First-principles data

formula; space group; system; functional; minimum direct G0W0 band gap (HSE06 starting point) [eV]; smallest vertical gap relative to the band gap Eg, both from HSE06-based G₀W₀ [eV]
LiAlGe; F-43m; start: HSE06; G0W0 from HSE06; 2.35; 1.61
orthorhombic CdGeRb2; Cmcm; start: HSE06; G0W0 from HSE06; 0.94; 0.13